ωB97X-D3(BJ) predicts that gaseous SnF(dmamp)⁻ (doublet, rearranged, anion of: (1-dimethylamino-2-methyl-2-propoxo)fluorotin) has a Sn-F internuclear distance of 2.042 Å, a Sn-O internuclear distance of 2.063 Å and a Sn-N internuclear distance of 4.572 Å. ωB97X-D3(BJ) predicts that gaseous SnFI⁺ (doublet, cation of: fluoroiodotin) has a Sn-F internuclear distance of 1.912 Å, a Sn-I internuclear distance of 2.928 Å and an angle between the Sn–F and Sn–I bonds of 77 °. ωB97X-D3(BJ) gives gaseous SnFBr⁻ (doublet, anion of: bromofluorotin) a Sn-F internuclear distance of 2.014 Å, a Sn-Br internuclear distance of 2.646 Å and an angle between the Sn–Br and Sn–F bonds of 96 °. PBE0-D3(BJ) gives gaseous SnF4(thf) (thf: tetrahydrofuran) a Sn-F bond distance, center to ligand of 1.906 Å, a Sn-O bond distance, center to ligand of 2.203 Å, an IAO charge on the central Sn of 2.16 e and a central-atom Sn charge from Bader charge analysis of 2.75 e. ωB97X-D3(BJ) predicts that gaseous SnF3(OH)⁺ (doublet, cation of: trifluoro(hydroxo)tin) has a r(Sn-F) (center to ligand) of 1.850 Å, a Sn-O internuclear distance of 2.201 Å, a θ_min(F–Sn–F) of 118 °, a max. bond angle F-Sn-F of 120 °, a min ∠F-Sn-O of 95 ° and a θ_max(F–Sn–O) of 99 °. ωB97X-D3(BJ) predicts that gaseous SnF(NH2)2 (name: diamidofluorotin) has a Sn-F internuclear distance of 1.939 Å, a r(Sn-N) (center to ligand) of 2.034 Å, a min ∠F-Sn-N of 101 °, a θ_max(F–Sn–N) of 102 ° and a bond angle ∠(N–Sn–N) of 107 °. ωB97X-D3(BJ) gives gaseous SnF⁺ (singlet, cation of: tin monofluoride) a Sn-F internuclear distance of 1.874 Å. PBE0-D3(BJ) predicts that gaseous SnF4(CO) has a Sn-F bond distance, center to ligand of 1.889 Å, a Sn-C bond distance, center to ligand of 2.624 Å, an IAO charge on the central Sn of 2.15 e and a central-atom Sn charge from Bader charge analysis of 2.72 e. ωB97X-D3(BJ) predicts that gaseous SnFBr2⁻ (singlet, anion of: dibromofluorotin) has a Sn-F internuclear distance of 1.986 Å, a r(Sn-Br) (center to ligand) of 2.612 Å, a bond angle ∠(Br–Sn–Br) of 97 ° and an angle between the Sn–Br and Sn–F bonds of 95 °. ωB97X-D3(BJ) predicts that gaseous SnF2(NH2)2⁻ (doublet, anion of: diamidodifluorotin) has a r(Sn-F) (center to ligand) of 2.068 Å, a r(Sn-N) (center to ligand) of 2.056 Å, a bond angle ∠(F–Sn–F) of 175 °, an angle between the Sn–F and Sn–N bonds of 91 ° and a bond angle ∠(N–Sn–N) of 111 °. ωB97X-D3(BJ) predicts that gaseous SnF3I⁺ (doublet, cation of: trifluoroiodotin) has a r(Sn-F) (center to ligand) of 1.864 Å, a Sn-I internuclear distance of 2.758 Å, a θ_min(F–Sn–F) of 114 °, a max. bond angle F-Sn-F of 117 °, a min ∠F-Sn-I of 98 ° and a θ_max(F–Sn–I) of 105 °.